DFT results

Compound & Symmetry & Functional & Result & measured \\
\hline
PrTiGe & P4/nmm & DFT (LDA) & density ρ 6.81 g/cm3; E$_{hull}$ (compound itself excluded from the hull) 21 meV atom⁻¹; DOS at the Fermi level 1.41 per eV per atom & - \\
zirconium nitride fluoride & P2$_{1}$/c & DFT (r2SCAN) & density ρ 5.43 g/cm3; E$_{hull}$ (compound itself excluded from the hull) -100 meV atom⁻¹; cohesive energy E$_{c}$ 6.62 eV atom⁻¹ & - \\
Li$_{2}$C$_{6}$H$_{4}$O$_{8}$S$_{2}$·4H$_{2}$O & P$\bar{1}$ & r2SCAN+rVV10 & density ρ 1.96 g/cm3; E$_{hull}$ (compound itself excluded from the hull) 104 meV atom⁻¹; cohesive energy E$_{c}$ 4.48 eV atom⁻¹ & - \\
manganese nitrate & Pa$\bar{3}$ & r2SCAN+U & density ρ 2.64 g/cm3; E$_{hull}$ (compound itself excluded from the hull) -4 meV atom⁻¹ & Mn(NO3)2 (phase not stated): density = 2.2 g/cm³ \\
fluorite protactinium dioxide & - & DFT (r2SCAN) & density ρ 10.87 g/cm3; E$_{hull}$ (compound itself excluded from the hull) -100 meV atom⁻¹; cohesive energy E$_{c}$ 7.85 eV atom⁻¹; DOS at the Fermi level 0.65 per eV per atom & density = 10.45 g/cm³ (298 K) \\
Ba$_{2}$AgInO$_{4}$ & P4/mmm & DFT (r2SCAN) & density ρ 6.27 g/cm3; E$_{hull}$ (compound itself excluded from the hull) 14 meV atom⁻¹; cohesive energy E$_{c}$ 4.64 eV atom⁻¹ & - \\
Ga$_{3}$VO$_{7}$ & R3m & r2SCAN+U & density ρ 4.73 g/cm3; E$_{hull}$ (compound itself excluded from the hull) 22 meV atom⁻¹ & - \\
rock-salt lead polonide & - & DFT (r2SCAN) & density ρ 9.33 g/cm3; E$_{hull}$ (compound itself excluded from the hull) -159 meV atom⁻¹; cohesive energy E$_{c}$ 2.85 eV atom⁻¹ & density = 9.6 g/cm³ (halite) \\
P & P63/mmc & DFT (r2SCAN) & density ρ 1.93 g/cm3; E$_{hull}$ (compound itself excluded from the hull) 66 meV atom⁻¹; cohesive energy E$_{c}$ 3.34 eV atom⁻¹ & P (phase not stated): cohesive energy = 314.6 kJ/mol (enthalpy of atomisation); P (white (cubic), I-43m): density = 1.83 g/cm³ \\
AgIn$_{2}$Te$_{3}$I & Cm & r2SCAN+rVV10 & density ρ 5.56 g/cm3; E$_{hull}$ (compound itself excluded from the hull) 19 meV atom⁻¹; cohesive energy E$_{c}$ 2.88 eV atom⁻¹ & - \\
Hf6Co8Be15 & Fm-3m & DFT (r2SCAN) & density ρ 8.56 g/cm3; E$_{hull}$ (compound itself excluded from the hull) 45 meV atom⁻¹; cohesive energy E$_{c}$ 4.86 eV atom⁻¹; DOS at the Fermi level 0.51 per eV per atom & - \\
half-Heusler LiInSn & - & DFT (r2SCAN) & density ρ 5.28 g/cm3; E$_{hull}$ (compound itself excluded from the hull) 36 meV atom⁻¹; cohesive energy E$_{c}$ 2.68 eV atom⁻¹; DOS at the Fermi level 0.04 per eV per atom & - \\
Hf$_{5}$Ge$_{3}$ & P6$_{3}$/mcm & DFT (r2SCAN) & density ρ 12.15 g/cm3; E$_{hull}$ (compound itself excluded from the hull) 8 meV atom⁻¹; cohesive energy E$_{c}$ 6.17 eV atom⁻¹; DOS at the Fermi level 0.37 per eV per atom & - \\
Sc4IrGa12 & Im-3m & DFT (r2SCAN) & density ρ 6.97 g/cm3; E$_{hull}$ (compound itself excluded from the hull) 14 meV atom⁻¹; cohesive energy E$_{c}$ 3.93 eV atom⁻¹; DOS at the Fermi level 0.27 per eV per atom & - \\
Fe$_{3}$Ir$_{8}$ & C2/m & r2SCAN+rVV10 & density ρ 18.95 g/cm3; E$_{hull}$ (compound itself excluded from the hull) 16 meV atom⁻¹; cohesive energy E$_{c}$ 6.96 eV atom⁻¹; DOS at the Fermi level 0.68 per eV per atom & - \\
Co4Al5Si & C2/m & DFT (r2SCAN) & density ρ 5.09 g/cm3; E$_{hull}$ (compound itself excluded from the hull) 99 meV atom⁻¹; cohesive energy E$_{c}$ 4.54 eV atom⁻¹; DOS at the Fermi level 0.54 per eV per atom & - \\
ordered Sr$_{0.75}$Ca$_{0.25}$S & Cmmm & r2SCAN+rVV10 & density ρ 3.42 g/cm3; E$_{hull}$ (compound itself excluded from the hull) 14 meV atom⁻¹; cohesive energy E$_{c}$ 5.02 eV atom⁻¹ & - \\
Sc2TiN3 & I4/mmm & DFT (r2SCAN) & density ρ 4.67 g/cm3; E$_{hull}$ (compound itself excluded from the hull) 22 meV atom⁻¹; cohesive energy E$_{c}$ 6.60 eV atom⁻¹; DOS at the Fermi level 0.23 per eV per atom & - \\
ordered Sb$_{2}$Se$_{1.5}$S$_{1.5}$ & Pmc2$_{1}$ & r2SCAN+rVV10 & density ρ 5.26 g/cm3; E$_{hull}$ (compound itself excluded from the hull) 7 meV atom⁻¹; cohesive energy E$_{c}$ 3.15 eV atom⁻¹ & - \\
MgIn$_{2}$Ge$_{2}$ & P$\bar{3}$m1 & DFT (r2SCAN) & density ρ 5.67 g/cm3; E$_{hull}$ (compound itself excluded from the hull) 113 meV atom⁻¹; cohesive energy E$_{c}$ 2.85 eV atom⁻¹; DOS at the Fermi level 0.25 per eV per atom & - \\
CaSb4Te7 & P-3m1 & DFT (r2SCAN) & density ρ 5.77 g/cm3; E$_{hull}$ (compound itself excluded from the hull) 19 meV atom⁻¹; cohesive energy E$_{c}$ 2.75 eV atom⁻¹ & - \\
Mn2CoGe & I-4m2 & DFT (r2SCAN) & density ρ 8.05 g/cm3; E$_{hull}$ (compound itself excluded from the hull) 80 meV atom⁻¹; cohesive energy E$_{c}$ 3.91 eV atom⁻¹; DOS at the Fermi level 0.24 per eV per atom & - \\
ScZr$_{2}$N$_{3}$ & Immm & DFT (r2SCAN) & density ρ 6.31 g/cm3; E$_{hull}$ (compound itself excluded from the hull) 2 meV atom⁻¹; cohesive energy E$_{c}$ 7.01 eV atom⁻¹; DOS at the Fermi level 0.26 per eV per atom & - \\
silicon monoselenide & Pnma & DFT (r2SCAN) & density ρ 3.85 g/cm3; E$_{hull}$ (compound itself excluded from the hull) 437 meV atom⁻¹; cohesive energy E$_{c}$ 3.55 eV atom⁻¹ & - \\
Na3Fe(BO3)2 & P21/c & r2SCAN+U & density ρ 3.12 g/cm3; E$_{hull}$ (compound itself excluded from the hull) 22 meV atom⁻¹ & - \\
MgB$_{3}$O$_{3}$(OH)$_{5}$·5H$_{2}$O & P$\bar{1}$ & r2SCAN+rVV10 & density ρ 1.94 g/cm3; E$_{hull}$ (compound itself excluded from the hull) -3 meV atom⁻¹; cohesive energy E$_{c}$ 4.49 eV atom⁻¹ & density = 1.86 g/cm³ (kurnakovite) \\
holmium nickelate & Pnma & DFT (r2SCAN) & density ρ 8.71 g/cm3; E$_{hull}$ (compound itself excluded from the hull) -60 meV atom⁻¹; DOS at the Fermi level 0.12 per eV per atom & - \\
Zn$_{3}$MnS$_{4}$ & I$\bar{4}$2m & r2SCAN+rVV10 & density ρ 3.96 g/cm3; E$_{hull}$ (compound itself excluded from the hull) 16 meV atom⁻¹; cohesive energy E$_{c}$ 3.59 eV atom⁻¹ & - \\
SrAl$_{2}$SiO$_{3}$N$_{2}$ & P2$_{1}$2$_{1}$2$_{1}$ & DFT (r2SCAN) & density ρ 3.63 g/cm3; E$_{hull}$ (compound itself excluded from the hull) 3 meV atom⁻¹; cohesive energy E$_{c}$ 6.08 eV atom⁻¹ & density = 3.701 g/cm³ (orthorhombic, calculated from lattice parameters) \\
Ti$_{10}$CoAs$_{5}$ & I422 & DFT (r2SCAN) & density ρ 6.16 g/cm3; E$_{hull}$ (compound itself excluded from the hull) 29 meV atom⁻¹; cohesive energy E$_{c}$ 5.00 eV atom⁻¹; DOS at the Fermi level 0.67 per eV per atom & - \\
Ni$_{4}$As$_{3}$SeS$_{4}$ & R3 & DFT (r2SCAN) & density ρ 5.90 g/cm3; E$_{hull}$ (compound itself excluded from the hull) 29 meV atom⁻¹; cohesive energy E$_{c}$ 3.82 eV atom⁻¹; DOS at the Fermi level 0.31 per eV per atom & - \\
D019 trititanium aluminide & - & DFT (r2SCAN) & density ρ 4.28 g/cm3; E$_{hull}$ (compound itself excluded from the hull) -41 meV atom⁻¹; cohesive energy E$_{c}$ 4.71 eV atom⁻¹; DOS at the Fermi level 0.53 per eV per atom & density = 4.2 g/cm³ \\